{"compound": "copper dialuminide", "space_group": "I4/mcm, tetragonal", "system": "vacancy-mediated rhenium diffusion, Al-site substitutional–vacancy pair, vacancy also on the Al site", "method": "PBEsol on r2SCAN geometries", "remark": "the same calculation in r2SCAN missed its lab check", "activation energy of diffusion at a fixed vacancy concentration [eV]": 1.08}
{"compound": "a shorted capacitor of polar (Pca21) HfO2 (111) between Ru(0001) electrodes", "system": "6 cation planes thick, hcp Ru strained to fit the film, abrupt single-domain model, polarization counted from cubic fluorite, with 1/2 O removed and 1/2 F added for each outermost cation at its top interface", "method": "RPBE on r2SCAN+rVV10 geometries", "remark": "not checked against measurements; such voltages were far off in lab checks, mostly with the wrong sign", "built-in voltage Vbi (top minus bottom electron barrier, D = 0) [V]": -0.15}
{"compound": "Co_i in amorphous GeSe", "system": "total charge +1, EF halfway between the band edges, sample mean over cells with the metal at each cell's lowest-energy site", "method": "HSE06 on r2SCAN geometries", "remark": "not checked against measurements; a learned potential made the glass; charge or spin leaves the guest in some cells", "E_sol vs. isolated Co atom [eV]": -3.22}
{"compound": "o-hafnium(IV) oxide", "space_group": "Pca2_1, orthorhombic", "system": "scandium dopant on a hafnium site next to a magnesium dopant on a hafnium site, energetically preferred configuration in each charge state", "method": "r2SCAN", "remark": "the pair may not be bound; not checked against measurements", "charge-state -3 relaxation volume, Fermi level pinned to the valence band edge [Å^3]": 4.4, "Ω_rel for q = -3 with EF at the conduction-band minimum [Å^3]": -1.0, "formation energy shift per percent of tensile biaxial (001) strain, q = -3, at EF = EV [meV/%]": -43, "dE^f/dε under [100] uniaxial tension, charge state -3, EF = EV [meV/%]": 39}
{"compound": "a-InGaZnO (In:Ga:Zn = 2:1:3)", "system": "Zn atom (bonded to 4 O and 1 H; to 4 O without the defect; 2.22 Å from the defect) at an O vacancy with one H 3.7 Å away (charge +1; as H on metal; the missing O was bonded to 3 In and 2 Zn; the metals nearest to the vacant site are Zn at 2.2 Å, In at 2.2 Å, In at 2.3 Å, In at 2.5 Å and Zn at 2.5 Å)", "method": "r2SCAN", "remark": "not checked against measurements; a learned potential made the glass; without the cell's charged background, about 0.2 eV higher per unit of positive charge; with the core hole its sign may differ", "initial-state Zn 1s core-level shift (CLS) from the mean Zn binding energy in the defect-free film [eV]": -0.35, "initial-state Zn 1s core-level binding energy shift relative to the same atom in the defect-free structure [eV]": 0.07}
{"compound": "cobalt monoaluminide", "space_group": "Pm-3m, cubic", "system": "equitriaxial tensile stress state", "method": "PBEsol", "negative pressure −P at an average linear strain of 12% [GPa]": 31.4, "negative pressure −P at an average linear strain of 14% [GPa]": 32.3, "negative pressure −P at an average linear strain of 16% [GPa]": 32.5, "negative pressure −P at an average linear strain of 18% [GPa]": 32.3, "negative pressure −P at an average linear strain of 20% [GPa]": 31.7}
{"compound": "clean rutile TiO2(110) surface", "system": "surface Ti atom (bonded to 5 O, and to F of the adsorbate; 1.2 Å below the adsorbate-free surface's top heavy atom; one of 2 alike) beside reacted MoF6 (split into F4MoO (with O from the slab, on O and Ti) and 2 × F (on Ti)), surface coverage 0.87 nm⁻²", "method": "r2SCAN on r2SCAN+rVV10 geometries", "remark": "other products may be lower", "ground-state partial charge on Ti from Bader analysis [e]": 2.32, "Bader charge of Ti with the core hole (hole charge included) [e]": 2.13, "CLS_max − CLS_min for Ti 2p3/2 over like atoms (initial state) [eV]": 0.21}
{"compound": "Co", "space_group": "P63/mmc", "system": "step along [0001] on the (10-10) surface, unreconstructed, terrace ending in a close pair of planes, one layer high, from the vicinal (6-1-50) surface with terraces 13.5 Å wide, second lowest-energy edge termination in PBEsol, whose least coordinated atom is Co with 5 neighbours", "method": "PBEsol", "remark": "the same calculation in r2SCAN+rVV10 missed its lab check", "formation energy per step-edge period [meV]": 1104, "ledge energy per unit length [meV/Å]": 278.8}
{"compound": "a-InGaZnO (In:Ga:Zn = 1:4:1)", "system": "O atom (bonded to 2 Ga and 1 Zn; 2.96 Å from the defect) at an O vacancy holding one H (charge -1; as H on metal; the missing O was bonded to 2 Ga and 1 Zn; nearest metals Zn at 1.6 Å, Ga at 1.7 Å, Ga at 1.9 Å, Ga at 3.2 Å and Ga at 3.2 Å)", "method": "LAK on r2SCAN geometries", "remark": "such values missed their lab check; a learned potential made the glass; metals trap two of the electrons, and in HSE06 such forms are almost never as stable as charge +1", "¹⁷O C_Q [MHz]": 4.68}
{"compound": "ferroelectric Pca2_1 HfO2(001) film sandwiched between Mo(110) electrodes under short-circuit conditions", "system": "8 cation planes thick, bcc Mo strained to fit the film, abrupt single-domain model, polarization counted from cubic fluorite, polarized from bottom to top, with one O moved from the film's outermost layer into the electrode at the top interface, one per 79 Å², neutral cell", "method": "PBEsol with a finer k-mesh on r2SCAN+rVV10 geometries", "remark": "the same calculation in r2SCAN+rVV10 missed its lab check", "O transfer energy from the film into the electrode [eV]": 2.29}
{"compound": "Σ9 (771)/(-5-57)[1-10] asymmetric tilt grain boundary in rock-salt MgO", "method": "HSE06", "remark": "not checked against measurements", "GB energy [J/m^2]": 2.600}
{"compound": "a-InGaZnO (In:Ga:Zn = 3:2:1)", "system": "O atom (bonded to 2 Ga and 2 Zn; 3.28 Å from the defect) at interstitial H (charge -1; as H on metal; nearest metals Zn at 1.7 Å, In at 1.8 Å, In at 2.6 Å, In at 3.3 Å and Ga at 3.7 Å)", "method": "HSE06 on r2SCAN geometries", "remark": "such values missed their lab check; a learned potential made the glass; usually not the lowest form at this charge", "¹⁷O C_Q [MHz]": 3.83}
{"compound": "reaction Mo(CO)* → Mo* + CO* on Mo/Si-terminated tetragonal MoSi2(110)", "method": "RPBE//rev-vdW-DF2", "remark": "the top lies below the separated reactants or products", "forward activation barrier from the adsorbed reactant [eV]": -0.02}
{"compound": "perovskite (BaTiO3)_8 cell with 1 H inserted interstitially and Sc occupying 1 of the Ti positions", "system": "stress-free P1 cell, most stable ordering found, pseudocubic frame with a ≤ b ≤ c", "method": "PBEsol", "remark": "not checked against measurements; the cell is polar, so this may be a frozen ferroelectric's response; includes local shifts around the defects", "ionic dipole moment per unit volume from formal charges [μC/cm2]": 16.9}
{"compound": "wurtzite GaN co-doped with Mg (12.5% of cation sites) and Ge (12.5% of cation sites)", "system": "unstressed, one Ga36Mg6Ge6N48 SQS, uniform polarity inversion across the flat-layer hexagonal state", "method": "r2SCAN+rVV10", "mean anion–cation relative displacement [angstrom]": 1.268, "path-averaged Z* per anion [e]": -2.99}
{"compound": "zinc-blende InAs", "space_group": "F-43m", "system": "Au on In's site, neutral, 2 unpaired electrons, 1e20 defects/cm³", "method": "r2SCAN + T-matrix and Boltzmann transport", "remark": "this method missed its lab check; leaves out scattering by the defect's spin or reorientation; the host's gap nearly or wholly closes in this functional; sensitive to a small gap between the defect's levels", "average phonon-defect relaxation rate 1/τ at 0.5 THz, force-constant change only [ns⁻¹]": 1.5, "average phonon-defect relaxation rate 1/τ at 1 THz, force-constant change only [ns⁻¹]": 110, "average phonon-defect relaxation rate 1/τ at 1.5 THz, force-constant change only [ns⁻¹]": 55, "average phonon-defect relaxation rate 1/τ at 2 THz, force-constant change only [ns⁻¹]": 49}